First-principles data

Calculations on HoAuSn [P63mc] with r2SCAN meta-GGA yield an interband ε2 (0.5 eV) of 0.59, an interband ε2 (0.75 eV) of 6.3, an interband ε2 (1 eV) of 17, an interband ε2 (1.25 eV) of 16, an interband ε2 (1.5 eV) of 14 and an interband ε2 (2 eV) of 30.